Formula & Symmetry & Case & Theory & Remark & Result \\
\hline
MgNbPd$_{6}$ & P4/mmm & - & PBEsol & - & DOS within ~0.4 eV of E$_{F}$ 0.543 states/eV per atom \\
ordered Hf$_{0.25}$Zr$_{0.75}$Zn$_{2}$ & P3m1 & point defect $\mathrm{Zr_{Zn}}^{0}$ (site 1 of 4), 36-site supercell & HSE06 & - & DOS within ~0.4 eV of E$_{F}$ 0.713 states/eV per atom \\
ScHfIrPd & F$\bar{4}$3m & point defect $\mathrm{Hf_{Ir}}^{0}$, 32-site supercell & rev-vdW-DF2 & - & DOS within ~0.4 eV of E$_{F}$ 0.788 states/eV per atom \\
Sr2MgAu3Al4 & P-4m2 & - & r2SCAN & - & DOS within ~0.4 eV of E$_{F}$ 0.466 states/eV per atom \\
kotulskite (palladium monotelluride) & P6$_{3}$/mmc & point defect $\mathrm{P_{Te}}$, sublattice concentration 1/16 & PBEsol & - & DOS within ~0.4 eV of E$_{F}$ 0.490 states/eV per atom \\
SrAu$_{3}$Sn$_{3}$ & Pmmn & point defect $\mathrm{Va_{Au}}^{0}$ (7-fold site), 28-site supercell & r2SCAN+SOC & - & DOS within ~0.4 eV of E$_{F}$ 0.332 states/eV per atom \\
Sc$_{6}$GeSe$_{2}$S$_{3}$ & C2/m & point defect $\mathrm{Hf_{Sc}}$ (site 2 of 2), sublattice concentration 1/18 & r2SCAN & - & DOS within ~0.4 eV of E$_{F}$ 0.438 states/eV per atom \\
TaIrSi & Pnma & point defect $\mathrm{C_{i}}^{0}$, 24-site supercell & r2SCAN & - & DOS within ~0.4 eV of E$_{F}$ 0.308 states/eV per atom \\
La$_{6}$As$_{2}$P$_{3}$Se & P$\bar{1}$ & point defect $\mathrm{Va_{P}}^{0}$ (site 1 of 2), 36-site supercell & PBEsol & - & DOS within ~0.4 eV of E$_{F}$ 0.354 states/eV per atom \\
PdAuIn$_{4}$ & P4/mmm & - & PBEsol & - & DOS within ~0.4 eV of E$_{F}$ 0.368 states/eV per atom \\
CV$_{2}$ & P$\bar{3}$m1 & point defect $\mathrm{Ru_{V}}$, sublattice concentration 1/18 & HSE06 & doubtful: the average over energy may be far from the value at the Fermi level itself, and can even change the other way & DOS within ~0.4 eV of E$_{F}$ 0.394 states/eV per atom \\
Nb$_{2}$WAlC$_{2}$ & P6$_{3}$mc & point defect $\mathrm{In_{Al}}$, sublattice concentration 1/8 & HSE06 & - & DOS within ~0.4 eV of E$_{F}$ 0.320 states/eV per atom \\
Ca2RhPdSn4 & Amm2 & - & r2SCAN & - & DOS within ~0.4 eV of E$_{F}$ 0.359 states/eV per atom \\
Zr$_{2}$Pt$_{3}$NiSi$_{4}$ & P$\bar{4}$m2 & point defect $\mathrm{Va_{Ni}}^{0}$, 40-site supercell & SOGGA & doubtful: the average over energy may be far from the value at the Fermi level itself, and can even change the other way & DOS within ~0.4 eV of E$_{F}$ 0.373 states/eV per atom \\
La$_{2}$Au$_{3}$ZnGa$_{4}$ & P$\bar{4}$m2 & point defect $\mathrm{La_{Au}}^{0}$ (4-fold site), 30-site supercell & r2SCAN+SOC & - & DOS within ~0.4 eV of E$_{F}$ 0.417 states/eV per atom \\
BiNiF$_{6}$ & R$\bar{3}$ & point defect $\mathrm{As_{Bi}}$, sublattice concentration 1/4 & HSE06 & doubtful: it relaxed to a cell whose proportions differ from the given one's by over 8% & DOS within ~0.4 eV of E$_{F}$ 0.051 states/eV per atom; spin polarisation near the Fermi level 98.76 %; total spin magnetic moment of the cell 6 μB; largest local spin magnetic moment μ$_{spin}$ 1.709 μB \\